{"formula": "Cs2Mn3S4", "sg": "Ibam", "case": "(001) surface", "xc": "r2SCAN", "surface energy [J/m^2]": 0.29}
{"formula": "MgAl3GeN5", "sg": "Pmn21, No. 31", "case": "nonmagnetic calculation", "xc": "r2SCAN", "volume per atom [A^3/atom]": 10.9}
{"formula": "HfAsN3", "sg": "C2/m, No. 12", "xc": "r2SCAN", "magnetic moment [μB per atom]": 0.00}
{"formula": "TiAsO3", "sg": "C2, No. 5", "xc": "r2SCAN+U+rVV10", "ΔEf [eV per atom]": -2.36}